When Ti5N2 (C2/c) is calculated with r2SCAN meta-GGA, the net magnetization is 0.00 μB per atom.
When Zr2IrZn (P21/m) is calculated with r2SCAN meta-GGA, the net magnetization is 0.00 μB per atom.
When MnCo3Ge2 (P-3m1) is calculated with r2SCAN meta-GGA, the net magnetization is 1.03 μB per atom.
When V6Ga2H (P-4m2) is calculated with r2SCAN meta-GGA, the net magnetization is 0.06 μB per atom.
When Ti3GeO8 (P2/m) is calculated with r2SCAN meta-GGA, the net magnetization is 0.00 μB per atom.
When HfSn (P213) is calculated with r2SCAN meta-GGA, the net magnetization is 0.00 μB per atom.
When SrMgO2 (P3121) is calculated with r2SCAN meta-GGA, the net magnetization is 0.00 μB per atom.
We ran GGA-PBEsol on orthorhombic Cr2B and found that its net magnetization is 0.00 μB per atom.
When YCuAl (P-62m) is calculated with r2SCAN meta-GGA, the net magnetization is 0.00 μB per atom.
When Sc4PdPt2 (R-3m) is calculated with r2SCAN meta-GGA, the net magnetization is 0.00 μB per atom.
We ran r2SCAN meta-GGA on Hf2ZrC3 (P-3m1) and found that its net magnetization is 0.00 μB per atom.
When zinc blende InAs (F-43m) is calculated with r2SCAN+rVV10, the net magnetization is 0.00 μB per atom.
When tausonite (SrTiO3) is calculated with r2SCAN meta-GGA, the net magnetization is 0.00 μB per atom.
We ran r2SCAN+rVV10 on SrP3 (C2/m) and found that its net magnetization is 0.00 μB per atom.
When chalcopyrite BeSnAs2 is calculated with r2SCAN+rVV10, the net magnetization is 0.00 μB per atom.
We ran r2SCAN meta-GGA on Mg3WO6 (P21/c) and found that its net magnetization is 0.00 μB per atom.
When MgB2O4 (C2/c) is calculated with r2SCAN meta-GGA, the net magnetization is 0.00 μB per atom.
We ran r2SCAN meta-GGA on HfTaRe2 (Fm-3m) and found that its net magnetization is 0.00 μB per atom.
When α-Ga4GeO8 (C2/m) is calculated with r2SCAN meta-GGA, the net magnetization is 0.00 μB per atom.
When CsLaCdSe3 (Cmcm) is calculated with r2SCAN+rVV10, the net magnetization is 0.00 μB per atom.
We ran r2SCAN+rVV10 on ordered Ga0.75Al0.25N (Pm) and found that its net magnetization is 0.00 μB per atom.
We ran r2SCAN meta-GGA on RhIr (R-3m) and found that its net magnetization is 0.00 μB per atom.
We ran r2SCAN meta-GGA on LiSnS2 (R-3m) and found that its net magnetization is 0.00 μB per atom.
We ran r2SCAN meta-GGA on ThGe (Fm-3m) and found that its net magnetization is 0.00 μB per atom.